{"compound": "Ca5Pt3", "space_group": "I4/mcm", "method": "r2SCAN", "net moment [μB/atom]": 0.00}
{"compound": "AgF5Zn2", "space_group": "C2/m", "method": "r2SCAN", "net moment [μB/atom]": 0.00}
{"compound": "AlLa4Mg3", "space_group": "R-3m", "method": "r2SCAN", "net moment [μB/atom]": 0.00}
{"compound": "Mg4MnS5", "space_group": "I-4", "method": "r²SCAN+rVV10", "net moment [μB/atom]": 0.00}
{"compound": "Ag2HgSe4Sn", "space_group": "Pmn2_1", "method": "HSE06+D3", "net moment [μB/atom]": 0.00}
{"compound": "BiCaRh", "space_group": "Pnma", "method": "PBEsol", "net moment [μB/atom]": 0.00}
{"compound": "CuO2Tm", "space_group": "R-3m", "method": "r2SCAN", "remark": "4f moments left out", "net moment [μB/atom]": 0.00}
{"compound": "GeSb2Te4", "space_group": "R3m", "method": "r²SCAN+D4", "net moment [μB/atom]": 0.00}
{"compound": "Ca3Ge3Zn", "space_group": "C2/m", "method": "r2SCAN", "net moment [μB/atom]": 0.00}
{"compound": "KBaZn4As4", "space_group": "P4/mmm", "method": "r²SCAN+rVV10", "net moment [μB/atom]": 0.00}
{"compound": "m-LaNbO4", "method": "r²SCAN+rVV10", "net moment [μB/atom]": 0.00}
{"compound": "ordered Hf0.875Zr0.125O2", "space_group": "I-4m2", "method": "r²SCAN+rVV10", "net moment [μB/atom]": 0.00}